We ran transition-state theory on r²SCAN+rVV10 on (1-ethyl-1,4-cyclohexadiene)(ethylbenzene)ruthenium adsorbed on clean TiSi2(001) with the C54 structure (1.57 nm² surface unit cell, gas-phase pressure of 10 Pa) (remark: not checked against measurements; the adsorbed molecule has a nearly broken bond; the slab has a lower form) and found that its log10 of the equilibrium fractional coverage by the intact molecule, ignoring reactions (250 °C) is 0.0.

When the reaction [C8H17S]* + HfCp(NMe2)3 → NMe2* + [C8H17S]Hf(C5H5)(NMe2)2 (HfCp(NMe2)3 = (cyclopentadienyl)tris(dimethylamido)hafnium) at a full inhibitor layer of 1-octanethiol (bound by OctSH + OH* → C8H17S* + H2O; 4.2 per nm²) on amorphous HfO2 with 6.7×10¹⁴ OH/cm² (supercell area of 1.19 nm²) is calculated with r²SCAN+rVV10 (remark: not checked against measurements; from a constrained structure, not a true saddle; one patch of a glass that a learned potential made), the transition-state energy (relative to the separated reactants) is 3.45 eV and the activation barrier (from the adsorbed state) is 4.16 eV.

When the reaction N-H* + MoCp2H2 → N-MoH2(C5H5)* + CpH (MoCp2H2 = bis(cyclopentadienyl)dihydridomolybdenum) at a full inhibitor layer of acetic acid (bound by AcOH + NH2* → C2H3O2* + NH3; 4.3 per nm²), less one molecule per cell, on amorphous Si3N4 film surface with NH2 and NH site densities of 4.3 and 4.3 nm⁻², respectively (1.16 nm² surface unit cell, gas-phase pressure of 10 Pa) is calculated with transition-state theory on r²SCAN+rVV10 (remark: not checked against measurements; its edge-sharing tetrahedra may be unusually reactive; one patch of a glass that a learned potential made; the slab has a lower form; with estimated vibrations), the log10 of the net rate per site in s⁻¹, ignoring competing reactions (150 °C) is -32.9, the log10 of the net rate per site in s⁻¹, ignoring competing reactions (250 °C) is -27.0 and the log10 of the net rate per site in s⁻¹, ignoring competing reactions (350 °C) is -22.9.

When the reaction O-[C3H9Si]* + Ru(EtCp)2 → O-Ru(EtCp)* + [C3H9Si]EtCp (Ru(EtCp)2 = bis(ethylcyclopentadienyl)ruthenium) at a full inhibitor layer of (dimethylamino)trimethylsilane (bound by SiMe3(NMe2) + H* → SiC3H9* + C2H7N; 3.3 per nm²), less one molecule per cell, on OH/H-terminated Si0.5Ge0.5(100) (Si-OH and Ge-H on every dimer, alternating from side to side along the row) (1.22 nm² surface unit cell, gas-phase pressure of 10 Pa) is calculated with transition-state theory on r²SCAN+rVV10 (remark: not checked against measurements; from a constrained structure, not a true saddle; one random arrangement of the alloy; the final products' energy is unknown; with estimated vibrations), the log10 of the net rate per site in s⁻¹, ignoring competing reactions (150 °C) is -55.3, the log10 of the net rate per site in s⁻¹, ignoring competing reactions (250 °C) is -45.1 and the log10 of the net rate per site in s⁻¹, ignoring competing reactions (350 °C) is -38.2.

We ran r²SCAN+rVV10 on the reaction Ru(EtCp)2 → C14H17Ru* + H* (by C-H scission; Ru(EtCp)2 = bis(ethylcyclopentadienyl)ruthenium) at a full inhibitor layer of (dimethylamino)trimethylsilane (bound by SiMe3(NMe2) + H* → SiC3H9* + C2H7N; 2.7 per nm²), less one molecule per cell, on amorphous MoO3 with 4.1 OH per nm² (a model of molybdenum's native oxide) (1.46 nm² cell) (remark: not checked against measurements; a surface atom is drawn up, over an unknown barrier; one patch of a glass that a learned potential made) and found that its reaction energy (from the separated reactants to the adsorbed products) is -0.19 eV.

When triethylaluminium adsorbed on a full inhibitor layer of butanethiol (bound by BuSH → C4H9S* + ½ H2; 5.7 per nm²) on clean (0001) facet of Ru (supercell area of 1.57 nm²) is calculated with rev-vdW-DF2//r²SCAN+rVV10 (remark: not checked against measurements), the molecular adsorption energy (negative if bound) is -0.48 eV.

When bis(ethylcyclopentadienyl)ruthenium adsorbed on a full inhibitor layer of phenol (bound by phenol + OH* → C6H5O* + H2O; 4.1 per nm²) on amorphous SiO2 with 4.1 OH per nm² (1.45 nm² cell) is calculated with transition-state theory on r²SCAN+rVV10 (remark: not checked against measurements; one patch of a glass that a learned potential made; the slab has a lower form; with estimated vibrations), the Arrhenius activation energy of molecular desorption (250 °C) is 0.80 eV, the log10 of the prefactor of molecular desorption in s⁻¹ (250 °C) is 18.2, the log10 of the rate constant of molecular desorption in s⁻¹ (150 °C) is 8.7, the log10 of the rate constant of molecular desorption in s⁻¹ (250 °C) is 10.5 and the log10 of the rate constant of molecular desorption in s⁻¹ (350 °C) is 11.7.

When the reaction [C2H3O2]* + Ru(EtCp)2 → EtCp* + [C2H3O2]Ru(EtCp)* (Ru(EtCp)2 = bis(ethylcyclopentadienyl)ruthenium) at a full inhibitor layer of acetic acid (bound by AcOH + OH* → C2H3O2* + H2O; 3.8 per nm²), less one molecule per cell, on OH-terminated disordered RuO2 layer on Ru(0001) at 3.8 OH/nm², modelling native ruthenium oxide (supercell area of 1.57 nm²) is calculated with r²SCAN+rVV10 (remark: not checked against measurements; a product has no bond to the surface, and might desorb; one patch of a glass that a learned potential made; the reference layer relaxed to a lower form), the reaction energy (from the separated reactants to the adsorbed products) is 1.25 eV.

When (cyclopentadienyl)trimethoxohafnium adsorbed on a full inhibitor layer of butanethiol (bound by BuSH → C4H9S* + ½ H2; 6.1 per nm²), less one molecule per cell, on clean (111) facet of Cu (supercell area of 1.48 nm²) is calculated with transition-state theory on rev-vdW-DF2//r²SCAN+rVV10 (remark: not checked against measurements; with estimated vibrations), the Arrhenius activation energy of molecular desorption (250 °C) is 0.56 eV, the log10 of the rate constant of molecular desorption in s⁻¹ (150 °C) is 11.7 and the log10 of the rate constant of molecular desorption in s⁻¹ (250 °C) is 13.0.

We ran transition-state theory on rev-vdW-DF2//r²SCAN+rVV10 on bis(cyclopentadienyl)nickel adsorbed on clean (100) surface of TiN (1.16 nm² surface unit cell, gas-phase pressure of 10 Pa) (remark: not checked against measurements; the adsorbed molecule has a nearly broken bond) and found that its log10 of the equilibrium fractional coverage by the intact molecule, ignoring reactions (250 °C) is 0.0.

We ran optB88-vdW//r²SCAN+rVV10 on the reaction Al(iBu)3 → Al(iBu)2* + iBu* (Al(iBu)3 = triisobutylaluminium) at a full inhibitor layer of (dimethylamino)trimethylsilane (bound by SiMe3(NMe2) → SiC5H14N* + ½ H2; 2.0 per nm²) on bare W(110) (1.48 nm² cell) (remark: not checked against measurements; from a constrained structure, not a true saddle; the inhibitors move aside, over an unknown barrier) and found that its transition-state energy (relative to the separated reactants) is 0.82 eV, its activation barrier (from the adsorbed state) is 1.87 eV and its shift of the transition-state energy by the inhibitor (inhibited less uninhibited surface, each at its best site) is 3.38 eV.

We ran rev-vdW-DF2//r²SCAN+rVV10 on the reaction Ru(tmm)(CO)3 → C7H5O3Ru* + H* (by C-H scission, and then H2O leaves to the gas; Ru(tmm)(CO)3 = tricarbonyl(trimethylenemethane)ruthenium) at a full inhibitor layer of butanethiol (bound by BuSH + OH* → C4H9S* + H2O; 5.7 per nm²), less one molecule per cell, on OH-terminated wz-CoO(0001), 5.7 bridge-bonded OH per nm², a model for cobalt's native oxide (supercell area of 1.40 nm²) (remark: not checked against measurements; from a constrained structure, not a true saddle; the highest top is that of the by-product's leaving; the true top may be higher; this method nearly closes the oxide's gap) and found that its transition-state energy (relative to the separated reactants) is 3.01 eV, its activation barrier (from the adsorbed state) is 3.42 eV and its energy of an earlier top, at which the bonds change (relative to the separated reactants) is 2.24 eV.

We ran HSE06-D3(BJ)//r²SCAN+rVV10 on H2 adsorbed on a full inhibitor layer of 2,2,6,6-tetramethyl-3,5-heptanedione (enol) (bound by Hthd + OH* → C11H19O2* + H2O; 1.8 per nm²) on amorphous Al2O3 with 7.2×10¹⁴ OH/cm² (supercell area of 1.11 nm²) (remark: r2SCAN+rVV10 missed its lab check on layers' densities and losses; one patch of a glass that a learned potential made; the slab has a lower form) and found that its molecular adsorption energy (negative if bound) is -0.10 eV.

We ran transition-state theory on rev-vdW-DF2//r²SCAN+rVV10 (no better than guessing on published processes) on the initial uptake of bis(ethylbenzene)molybdenum with no inhibitor on bare C54-TiSi2(001) versus amorphous SiO2 with 4.1 OH per nm² (precursor at 10 Pa) (remark: this method missed its lab check on sticking probabilities; first steps on ideal surfaces, not a film's selectivity; one patch of a glass that a learned potential made; the limits are for a further step that takes 1 s or no time; the slab has a lower form; this approach missed its lab check on selectivity; uptake on SiO2 is rough; uptake on TiSi2(001) may be too high) and found that its lower limit of log10 of the uptake rate on TiSi2(001) over that on SiO2 (150 °C) is 6.5, its lower limit of log10 of the uptake rate on TiSi2(001) over that on SiO2 (250 °C) is 6.4, its lower limit of log10 of the uptake rate on TiSi2(001) over that on SiO2 (350 °C) is 6.3, its upper limit of log10 of the uptake rate on TiSi2(001) over that on SiO2 (150 °C) is 8.9, its upper limit of log10 of the uptake rate on TiSi2(001) over that on SiO2 (250 °C) is 10.9 and its upper limit of log10 of the uptake rate on TiSi2(001) over that on SiO2 (350 °C) is 12.3.

When the reaction O-H* + Ru(EtCp)2 → O-Ru(EtCp)* + EtCpH (Ru(EtCp)2 = bis(ethylcyclopentadienyl)ruthenium) on native copper oxide modeled as Cu2O(100) with 5.6 bridging OH nm⁻² (1.43 nm² surface unit cell, gas-phase pressure of 10 Pa) is calculated with transition-state theory on rev-vdW-DF2//r²SCAN+rVV10 (remark: this method missed its lab check on sticking probabilities), the log10 of the net rate per site in s⁻¹, ignoring competing reactions (150 °C) is -16.1.

We ran r²SCAN+rVV10 on H2O adsorbed on a full inhibitor layer of butylphosphonic acid (bound by BuPO3H2 → PC4H10O3* + ½ H2; 5.2 per nm²) on bare cubic TaN(100), distorted (1.54 nm² cell) (remark: this method missed its lab check on layers' densities and losses; the ideal slab's distortion is peculiar to this cell; the reference surface relaxed to a lower form) and found that its molecular adsorption energy (negative if bound) is -0.15 eV.

When the reaction C6H13S* → C6H13* + S* at a full inhibitor layer of hexanethiol (bound by HexSH → C6H13S* + ½ H2; 5.9 per nm²) on clean (110) facet of Mo (supercell area of 1.54 nm²) is calculated with optB88-vdW//r²SCAN+rVV10 (remark: r2SCAN+rVV10 missed its lab check on layers' densities and losses), the activation barrier is 0.67 eV.

We ran transition-state theory on rev-vdW-DF2//r²SCAN+rVV10 on the reaction Mo(CO)2(NO)* + H2 → MoH(CO)2(NO)* + H* (with that H on an atom that held the fragment) on amorphous TiO2 with 4.1 OH per nm², carrying the product of O-H* + Mo(MeCp)(CO)2(NO) → O-Mo(CO)2(NO)* + MeCpH (1.46 nm² surface unit cell, gas-phase pressure of 10 Pa) (remark: not checked against measurements; one patch of a glass that a learned potential made; with estimated vibrations) and found that its Arrhenius activation energy of the reaction from the adsorbed state (250 °C) is 0.88 eV, its log10 of the rate constant of the reaction from the adsorbed state in s⁻¹ (250 °C) is 5.6, its log10 of the reverse rate constant in s⁻¹ (250 °C) is 5.7 and its log10 of the forward rate per site in s⁻¹, ignoring the reverse reaction (250 °C) is -4.1.